Computed values

## europium ruthenium germanide (EuRu₂Ge₂) (I4/mmm, no. 139)
r²SCAN results
formation enthalpy: -0.61 eV atom⁻¹

## Si₂CNF (P3m1, no. 156)
r²SCAN+rVV10 results
formation enthalpy: -1.33 eV atom⁻¹

## Au₄I₃Cl (Imm2, no. 44)
rev-vdW-DF2 results
formation enthalpy: -0.04 eV atom⁻¹

## HfSeS (R3m, no. 160)
r²SCAN results
formation enthalpy: -1.67 eV atom⁻¹

## NiBe2 (Fddd)
GGA-PBE results
formation enthalpy: -0.34 eV atom⁻¹

## CsFeF3 (C2/c)
r²SCAN+U results
formation enthalpy: -2.76 eV atom⁻¹

## Cs4PbMnSe4 (I-4)
GGA-PBE results
formation enthalpy: -0.86 eV atom⁻¹

## rubidium cobalt selenide (Rb₂CoSe₂) (Ibam, no. 72)
r²SCAN results
formation enthalpy: -0.99 eV atom⁻¹

## BaMo(PO4)2 (C2/m)
r²SCAN+rVV10 results
formation enthalpy: -2.63 eV atom⁻¹

## lithium beryllium aluminum nitride (LiBe₄AlN₄) (P2/c, no. 13)
r²SCAN results
formation enthalpy: -1.19 eV atom⁻¹

## CuSeS (P2₁3, no. 198)
GGA-PBE results
formation enthalpy: -0.07 eV atom⁻¹

## lithium vanadium fluoride (LiVF₃) (R3c, no. 161)
r²SCAN+U results
formation enthalpy: -3.05 eV atom⁻¹

## silver copper vanadium selenide (AgCu₂VSe₄) (P4̄2m, no. 111)
r²SCAN+rVV10 results
formation enthalpy: -0.48 eV atom⁻¹

## lanthanum copper arsenide (LaCuAs₂) (P4/nmm, no. 129)
r²SCAN results
formation enthalpy: -0.99 eV atom⁻¹

## Cs2ThMoO6 (Fm-3m)
r²SCAN results
formation enthalpy: -2.60 eV atom⁻¹

## yttrium cobalt boride (YCo₂B₂) (Fddd, no. 70)
r²SCAN results
formation enthalpy: -0.47 eV atom⁻¹